DFT results

r2SCAN predicts that an Al atom occupying a Hg lattice site (next to 1 S and 3 Se) in Hg2Cd4S5Se in P3m1, #156 (1 in every 6 substituted) has a lattice constant a of 4.212 Å, a lattice constant c of 20.41 Å, a mean distance from the doped site to its 4 nearest neighbours of 2.373 Å and a change in volume per atom of -0.487 %.